Y3Pd2Sn3 (space group P-62m, #189), (10-10) surface, 13.1-Å-thick slab
functional: vdW-DF2
remark: doubtful: it includes the strain energy of another functional's geometry
surface energy γ: 0.92 J m-2

Y3Sc7 (space group C2/m, #12), (010) surface, 9.4-Å-thick slab
functional: HSE06
remark: doubtful: it includes the strain energy of another functional's geometry
surface energy γ: 1.06 J m-2

LiPF6 (space group Fm-3m, #225), (001) surface, 14.6-Å-thick slab
functional: HISS
remark: doubtful: it includes the strain energy of another functional's geometry
surface energy γ: 0.10 J m-2

Ni2Au3CuSn6 (space group P-31m), (11-20) surface, 7.2 Å film
functional: r2SCAN
surface energy γ: 0.89 J m-2

Si7C (space group I-42m, #121), (100) surface, 5.2-Å-thick slab
functional: Tersoff (force field)
surface energy γ: 2.64 J m-2

wurtzite CuH, (11-20) surface, 5.7-Å-thick slab
functional: PBEsol
surface energy γ: 0.54 J m-2

HfCoAl (space group P-62m, #189), (10-10) surface, 11.8-Å-thick slab
functional: LDA
remark: doubtful: it includes the strain energy of another functional's geometry
surface energy γ: 2.67 J m-2

MgAg2Cu (space group Fm-3m), (110) surface, 11.1 Å film
functional: EAM (force field)
surface energy γ: 0.75 J m-2